{"compound": "atomic O adsorbed on Mo(321) precovered with 16.2 Si per nm²", "system": "1.11 nm² cell", "method": "optB88-vdW//rev-vdW-DF2", "remark": "the same calculation in rev-vdW-DF2 missed its lab check on clean surfaces", "energy of formation from H₂O(g) and H₂(g) [eV]": -1.24, "E_ads − E_ads(clean surface), positive if weaker [eV]": 0.64}
{"compound": "CHCHCCH₂O/Ru(101̄1) adsorption system", "method": "RPBE//rev-vdW-DF2", "remark": "the same calculation in rev-vdW-DF2 missed its lab check", "formation energy referenced to gas-phase CH₄, H₂O and H₂ [eV]": 4.71}
{"compound": "F_O in low-density a-InGaZnO₄ (4.75 g/cm³)", "system": "O site with nearest neighbors before doping at 1.84 and 2.02 Å (Ga), 2.25 Å (In) and 2.35 Å (Zn), E_C − E_F = 0, energies referred to ½F₂ and ½O₂", "method": "DD-PBE0", "remark": "a learned potential made the glass; not checked against measurements; one site in one model", "E_form, charge state +1 [eV]": -0.03}
{"compound": "N(CH₃)₂/Rh(111) adsorption system", "method": "rev-vdW-DF2", "remark": "this method missed its lab check", "formation energy referenced to gas-phase CH₄, NH₃ and H₂ [eV]": 1.13}